compound  symmetry  system  functional  remark  result
iridium oxide (IrO2)  P42/mnm, #136  vacancy-assisted Zr migration, on Ir's site, paired with a vacancy of Ir  PBEsol on r2SCAN geometries  not checked against measurements; a structure wasn't relaxed in its final electronic state; activation energies built on it missed their lab check  migration barrier E_m (∥ [001]) 4.90 eV; upper bound on the barrier to 3D long-range migration, E_m 4.90 eV; highest saddle-point energy for solute jumps, relative to the most stable solute–vacancy pair 2.60 eV
ruthenium monosilicide (RuSi)  Pm-3m, #221  vacancy-assisted Ti migration, on Ru's site, paired with a vacancy of Ru  PBEsol on r2SCAN geometries  not checked against measurements; an upper bound; sensitive to the numerical settings; activation energies built on it missed their lab check  activation energy for migration in three dimensions 3.63 eV; highest saddle-point energy for solute jumps, relative to the most stable solute–vacancy pair 1.88 eV
zirconium carbide (ZrC)  Fm-3m, #225  vacancy-assisted Ag migration, on Zr's site, paired with a vacancy of Zr  RPBE on r2SCAN geometries  not checked against measurements; a lower resting form isn't counted; an upper bound; a lower path may be missing; activation energies built on it missed their lab check  activation energy for migration in three dimensions 4.14 eV; highest saddle-point energy for solute jumps, relative to the most stable solute–vacancy pair 3.37 eV
dinickel silicide (Ni2Si)  Pnma, #62  In_i diffusion, axes b < a < c  DFT (r2SCAN)  not checked against measurements  migration barrier E_m (∥ [010]) 1.83 eV; activation energy for migration in three dimensions 2.08 eV; transition-state solution energy of In, highest saddle, vs. elemental bulk In 6.90 eV
TiTaN2  I41/amd, #141  Mg_i diffusion, an ordered alloy  optB86b-vdW on r2SCAN geometries  not checked against measurements; a lower, disordered structure isn't counted  migration barrier E_m (∥ [010]) 1.33 eV; activation energy for migration in three dimensions 1.39 eV; transition-state solution energy of Mg, highest saddle, vs. elemental bulk Mg 9.12 eV; ΔE (true interstitial − most stable form, on a host atom's site) 0.81 eV; diffusion barrier between interstitial sites, excluding paths that rest on a host atom's site 0.58 eV
cobalt disilicide (CoSi2)  Fm-3m, #225  Cd_i diffusion  RPBE on r2SCAN geometries  not checked against measurements  activation energy for migration in three dimensions 2.46 eV; transition-state solution energy of Cd, highest saddle, vs. elemental bulk Cd 5.72 eV
zirconium diboride (ZrB2)  P6/mmm, #191  vacancy-assisted Si migration, on Zr's site, paired with a vacancy of Zr  PBEsol on r2SCAN geometries  not checked against measurements; activation energies built on it missed their lab check  migration energy in the (001) plane 4.57 eV; upper bound on the barrier to 3D long-range migration, E_m 8.48 eV; highest saddle-point energy for solute jumps, relative to the most stable solute–vacancy pair 4.57 eV
titanium disilicide (TiSi2)  Cmcm, #63  Ge_i diffusion, axes a < c < b  optB86b-vdW on r2SCAN geometries  not checked against measurements  migration barrier E_m (∥ [001]) 1.35 eV; migration energy in the (010) plane 1.71 eV; activation energy for migration in three dimensions 1.78 eV; transition-state solution energy of Ge, highest saddle, vs. elemental bulk Ge 5.93 eV; ΔE (true interstitial − most stable form, on a host atom's site) 1.19 eV; diffusion barrier between interstitial sites, excluding paths that rest on a host atom's site 0.78 eV
diffusion of the interstitial H along the coincidence interface of Si-terminated CoSi2(111) with Si-terminated 3C-SiC(111)  -  matched at 9:13 surface cells, rotated by 13.9°, SiC strained by 1.5% and 1.5%  DFT (r2SCAN)  this method missed its lab check; an idealized interface  ΔE_m ([-101]) 1.29 eV; ΔE_m ([1-21]) 1.29 eV; migration barrier along the easiest direction, referenced to bulk 1.09 eV; migration barrier in the easiest direction minus the bulk's, plus the segregation energy -0.05 eV
diffusion of the pair of substitutional Ge and a vacancy on Al sites along the Σ5 (310)[001] symmetric tilt grain boundary in L12 Al3Sc  -  -  DFT-PBEsol  not checked against measurements  ΔE_m ([001]) 1.43 eV; ΔE_m ([1-30]) 2.21 eV; migration barrier along the easiest direction, referenced to bulk 0.28 eV; migration barrier in the easiest direction minus the bulk's, plus the segregation energy -1.27 eV
molybdenum disilicide (MoSi2)  I4/mmm, #139  Mg_i diffusion  optB86b-vdW on r2SCAN geometries  not checked against measurements  migration energy in the (001) plane 1.83 eV; upper bound on the barrier to 3D long-range migration, E_m 3.51 eV
niobium disilicide (NbSi2)  P6222, #180  Ru_i diffusion  RPBE on r2SCAN geometries  not checked against measurements  migration barrier E_m (∥ [001]) 1.72 eV; activation energy for migration in three dimensions 1.81 eV; transition-state solution energy of Ru, highest saddle, vs. elemental bulk Ru 4.08 eV
niobium carbide (NbC)  Fm-3m, #225  vacancy-assisted Si migration, on C's site, paired with a vacancy of C  optB86b-vdW on r2SCAN geometries  not checked against measurements; activation energies built on it missed their lab check  activation energy for migration in three dimensions 2.48 eV; highest saddle-point energy for solute jumps, relative to the most stable solute–vacancy pair 2.48 eV
purple plague (AuAl2)  Fm-3m, #225  vacancy-assisted Bi migration, on Al's site, paired with a vacancy of Al  PBEsol on r2SCAN geometries  not checked against measurements; an upper bound; activation energies built on it missed their lab check  activation energy for migration in three dimensions 1.00 eV; highest saddle-point energy for solute jumps, relative to the most stable solute–vacancy pair 0.76 eV
body-centered cubic tantalum  -  migration of the Nb_Ta–Vac_Ta pair, path: the lowest for long-range travel  DFT (r2SCAN)  -  migration barrier 0.79 eV
niobium diboride (NbB2)  P6/mmm, #191  Pt_i diffusion  optB86b-vdW on r2SCAN geometries  not checked against measurements  migration energy in the (001) plane 4.38 eV; upper bound on the barrier to 3D long-range migration, E_m 4.46 eV; transition-state solution energy of Pt, highest saddle, vs. elemental bulk Pt 11.00 eV; ΔE (true interstitial − most stable form, on a host atom's site) 4.29 eV; diffusion barrier between interstitial sites, excluding paths that rest on a host atom's site 0.09 eV